Q: What does transition-state theory on r2SCAN+rVV10 give for the reaction Si-O + HCl → Si-Cl + H-O of one molecule with one Si-O bond in amorphous SiO2 with one OH group per six Si atoms (Si36O75H6 model) (site selected as typical, Si–O distance 1.59 Å, first shell of 4 O for the attacked Si and 2 Si for the leaving O, Si–O–Si = 172°) (remark: not checked against measurements; the glass is a bond-switching model; the attacked bond doesn't fully break; no tunnelling or back reaction)?
A: The log10 of the frequency factor in s⁻¹ at 900 °C, zero-point term included is 12.0.

Task: estimate the transition-state theory on r2SCAN+rVV10 result for the reaction Si-O + HF → Si-F + H-O of one molecule with one Si-O bond in porous OSG low-k dielectric (SiCOH) with Si:CH3 = 3:2 (represented by Si27C18O45H54) (single site chosen for a low-energy transition state: bond length 1.64 Å, Si under attack with 3 O and 1 C neighbors, departing O with 2 Si neighbors and a bond angle of 128°) (remark: not checked against measurements; the glass is a bond-switching model; no tunnelling or back reaction).
Answer: log10 of the frequency factor in s⁻¹ at 25 °C, zero-point term included 13.3, decadic logarithm of the rate coefficient in s⁻¹ for a molecule in the site neighbouring the bond at 400 °C 5.2, log₁₀ k_eff (effective rate per bond in s⁻¹, equilibrium with 1 bar gas, 400 °C) 0.7, log10 of the frequency factor in s⁻¹ at 400 °C, zero-point term included 12.7, decadic logarithm of the rate coefficient in s⁻¹ for a molecule in the site neighbouring the bond at 900 °C 8.2 and log₁₀ k_eff (effective rate per bond in s⁻¹, equilibrium with 1 bar gas, 900 °C) 2.8

Task: estimate the transition-state theory on r2SCAN+rVV10 result for the reaction Zr-O + H2O → Zr-OH + H-O of one molecule with one Zr-O bond in amorphous ZrO2 network (attack at the Zr of one ZrO7 unit, 2.05 Å bond taken as typical, leaving O shared by 3 Zr at 98° and 140° to this bond) (remark: not checked against measurements; a learned potential made the glass; other bonds change too; the attacked bond doesn't fully break; no tunnelling or back reaction).
Answer: log10 of the frequency factor in s⁻¹ at 25 °C, zero-point term included 14.1, log10 of the frequency factor in s⁻¹ at 400 °C, zero-point term included 13.6 and log10 of the frequency factor in s⁻¹ at 900 °C, zero-point term included 13.5

Q: What does transition-state theory on r2SCAN+rVV10 give for the reaction Si-CH3 + H2 → Si-H + CH4 of one molecule with one Si-CH3 bond in a-SiCN:H with 39 at.% H (modeled as Si36N22C28H54) (one typical bond, r = 1.87 Å, θ(Si–C–X) = 107°/111°/115°, nearest neighbors of attacked Si: 2 N and 2 C, of leaving C: 3 H and 1 Si) (remark: not checked against measurements; the glass is a bond-switching model; other bonds change too; no tunnelling or back reaction)?
A: The log10 of the frequency factor in s⁻¹ at 25 °C, zero-point term included is 11.7, the decadic logarithm of the rate coefficient in s⁻¹ for a molecule in the site neighbouring the bond at 400 °C is -10.2, the log₁₀ k_eff (effective rate per bond in s⁻¹, equilibrium with 1 bar gas, 400 °C) is -14.4, the log10 of the frequency factor in s⁻¹ at 400 °C, zero-point term included is 11.6, the decadic logarithm of the rate coefficient in s⁻¹ for a molecule in the site neighbouring the bond at 900 °C is -1.1 and the log₁₀ k_eff (effective rate per bond in s⁻¹, equilibrium with 1 bar gas, 900 °C) is -5.2.